[HSE06] Fr5RbH2Cl4 [Cm], middle pair: shortest distance between the two Rb atoms = 4.978 Å